The Hf-S pair (HfAl–SN) in AlN (aluminium nitride) (charge 0, spin 1, about C3v symmetry, nucleus: Al with 4 N at 1.89 to 1.93 Å, 4.39 Å from the atom with the most spin) was studied in r2SCAN on HSE06 geometries (remark: the isotropic part lacks core polarization), where its isotropic ²⁷Al hyperfine coupling a equals -1.47 MHz and its axial ²⁷Al hyperfine coupling b (A∥ = a + 2b) equals -0.08 MHz.
Within DD-PBE0 on HSE06 geometries, the Ga-Ga pair (GaAl–GaAl) in sapphire (aluminum(III) oxide) (charge +1, spin 1/2, about C1 symmetry, nucleus: Al with 6 O at 1.84 to 1.96 Å, 1.91 Å from the atom with the most spin) (remark: the isotropic part lacks core polarization) is found to have an isotropic ²⁷Al hyperfine coupling a of -15.9 MHz and an axial ²⁷Al hyperfine coupling b (A∥ = a + 2b) of 0.98 MHz.
Within r2SCAN on HSE06 geometries, the Al-H pair (Al_Y–H_i) in cubic yttrium sesquioxide (charge 0, spin 1/2, on the Y site with 6 O at a mean 2.28 Å, about C1 symmetry, nucleus: Al with 4 O at 1.85 to 1.89 Å, part of the defect, 4.0 Å from the atom with the most spin) (remark: this charge is never the stable one; the isotropic part lacks core polarization) is found to have an isotropic ²⁷Al hyperfine coupling a of -0.42 MHz and an axial ²⁷Al hyperfine coupling b (A∥ = a + 2b) of 0.34 MHz.
Al on B's site next to Al on B's site in h-BN (P63/mmc) (at the measured lattice, charge +1, spin 1/2, about C2 symmetry, nucleus: Al with 4 N at 1.75 to 2.02 Å, part of the defect, 1.8 Å from the atom with the most spin, mean of 2 alike) was studied in r2SCAN on HSE06 geometries (remark: the isotropic part lacks core polarization), where its isotropic ²⁷Al hyperfine coupling a equals -33.6 MHz and its axial ²⁷Al hyperfine coupling b (A∥ = a + 2b) equals 2.57 MHz.